First-principles data

We ran DFT-r2SCAN on the (11-2) surface of BaTe3O7 [P21/c] and found that its surface energy per unit area is 0.4 J m-2.
When zinc-blende AlAs [F-43m] is calculated with r2SCAN+rVV10, the mean linear thermal expansion coefficient at 300 K within the full quasi-harmonic approximation (r2SCAN) is 4.3 10⁻⁶/K, the fraction of the positive contribution to thermal expansion canceled by modes with negative Grüneisen parameters at 300 K (r2SCAN) is 23 % and the adiabatic temperature rise per unit pressure at 300 K from dispersion-corrected r2SCAN is 2.39 K/GPa. When it is measured, the linear thermal expansion coefficient is 5.2 10⁻⁶/K (sphalerite, 300 to 1100 K, mean, from lattice parameter data).
We ran DFT-r2SCAN on tetragonal Hf2CN [P4/mmm] and found that its calculated band gap is 0.0 eV.
When Zr4FeCo [I422] is calculated with r2SCAN, for the best-conducting or the mean polarisation (remark: above a zero of ε1 at 0.76 eV that is too damped to count), the lowest plasmon energy for the most conductive or the average polarisation is 17.11 eV.
When trigonal Tl2PbS2 [P-3m1] is calculated with DFT-r2SCAN, the B_0 is 21 GPa.
When monoclinic Sr5P8 [C2/m] is calculated with perturbation theory (r2SCAN), the high-frequency dielectric constant used as input to AMSET is 7.9.
When tetragonal ZnGa2GeN4 [I-42m] is calculated with HSE06+D3, the magnetization M is 0.0 μB/atom.
We ran DFT-HSE06 on orthorhombic Sc2GaTe [Cmcm] and found that its formation energy per atom is -1.0 eV atom⁻¹.